First-principles data

Calculations on a substitutional manganese impurity at the tantalum site (MnTa) in fergusonite LuTaO4 (C2/c, No. 15) (1-in-4 replacement) with BEEF-vdW yield a theoretical largest eigenvalue gap in the neighborhood of the Fermi level of 1.011 eV and a theoretical energy separation between the highest filled and lowest empty states of 1.011 eV.